First-principles data

Q: What does RPA@r2SCAN give for Mo2Ti2V (space group R-3m)?
A: The E_f is -0.06 eV atom⁻¹.

Q: What does HSE06 give for AsCuSbSn (space group R3m) (remark: doubtful: it includes the strain energy of another functional's geometry)?
A: The E_f is 0.10 eV atom⁻¹.

In experiments on Cu2GeSe3 (Imm2), the formation enthalpy is -173.9 kJ/mol (298 K, EMF).
Task: estimate the HSE06 result for orthorhombic copper germanium selenide (space group Imm2).
Answer: E_f -0.35 eV atom⁻¹

Task: estimate the HSE06 result for Mn3NiN (manganese nickel nitride) (space group P-4m2).
Answer: E_f -0.24 eV atom⁻¹

Q: What does rev-vdW-DF2 give for ordered Ba0.5Sr0.5 (space group Pmmn) (remark: doubtful: it includes the strain energy of another functional's geometry)?
A: The E_f is 0.01 eV atom⁻¹.

Q: What does r2SCAN give for CHf2N4 (space group P-3m1)?
A: The E_f is -1.39 eV atom⁻¹.

Q: What does MS-B86bl give for Hf6C2O (space group P-31m)?
A: The E_f is -0.99 eV atom⁻¹.

Task: estimate the BLYP result for LuMn2O6 (space group P-31m) (remark: doubtful: it includes the strain energy of another functional's geometry).
Answer: E_f -2.31 eV atom⁻¹

Task: estimate the r2SCAN result for B2MgN4Si (space group I-42m).
Answer: E_f -0.90 eV atom⁻¹

Task: estimate the r2SCAN+SOC result for GaPt2Zn2 (space group P-3m1).
Answer: E_f -0.50 eV atom⁻¹

Task: estimate the PBEsol result for Na2Pb2S3 (space group C2/m).
Answer: E_f -0.75 eV atom⁻¹

Task: estimate the r2SCAN result for HgKSbSr (space group F-43m).
Answer: E_f -0.77 eV atom⁻¹

Q: What does LDA give for HgO3Zn2 (space group R-3m) (remark: doubtful: it includes the strain energy of another functional's geometry)?
A: The E_f is -1.25 eV atom⁻¹.

Task: estimate the r2SCAN result for Ag4In2La (space group I4/mmm).
Answer: E_f -0.26 eV atom⁻¹

Task: estimate the N12 result for Ca2YLuCo4Ge4 (space group C2/m).
Answer: E_f -0.50 eV atom⁻¹

Q: What does rVV10 give for As2H2O6Zr (space group P-3m1)?
A: The E_f is -1.59 eV atom⁻¹.

Task: estimate the r2SCAN result for O8SbScV2 (space group P2).
Answer: E_f -2.49 eV atom⁻¹

Q: What does LAK give for Sb3SeTe2Y6 (space group C2/m) (remark: doubtful: it includes the strain energy of another functional's geometry)?
A: The E_f is -1.37 eV atom⁻¹.

Task: estimate the TM result for HgO3Pb (space group R3c).
Answer: E_f -0.73 eV atom⁻¹

Task: estimate the PBEsol result for AlBiGaP (space group P3m1).
Answer: E_f -0.11 eV atom⁻¹

Q: What does SCAN+rVV10 give for BaIr2Sb2 (space group I4/mmm)?
A: The E_f is -0.52 eV atom⁻¹.

Task: estimate the PBEsol result for CsSeTeY (space group R3m).
Answer: E_f -1.57 eV atom⁻¹

Task: estimate the BEEF-vdW result for Ag2ZnSnTe4 (space group I-42m).
Answer: E_f -0.21 eV atom⁻¹

Q: What does r2SCAN give for Ta2Pd5RuSi4 (space group I4/mmm)?
A: The E_f is -0.28 eV atom⁻¹.

Task: estimate the HSE06 result for Cl2Cs2K2O (space group I4/mmm).
Answer: E_f -1.62 eV atom⁻¹

Q: What does SG4 give for As3Ga2In2N (space group Cm)?
A: The E_f is -0.10 eV atom⁻¹.

Task: estimate the HSE06 result for CdHg6Se7 (space group R3m).
Answer: E_f -0.38 eV atom⁻¹

Task: estimate the MS1 result for ordered AlSb0.25As0.75 (space group P21).
Answer: E_f -0.33 eV atom⁻¹

Task: estimate the PBEsol result for Sr4NBiO (space group I4mm).
Answer: E_f -1.17 eV atom⁻¹

Q: What does PET-OMAD-S (machine-learned potential) give for Ge2MgS2Te (space group P3m1)?
A: The E_f is -0.50 eV atom⁻¹.

Task: estimate the PBEsol result for ordered In0.25Ga0.25Al0.5P (space group P3m1).
Answer: E_f -0.42 eV atom⁻¹

Q: What does PBEsol+D3(BJ) give for beta-Sn3N4 (space group P63/m) (remark: doubtful: it includes the strain energy of another functional's geometry)?
A: The E_f is 0.07 eV atom⁻¹.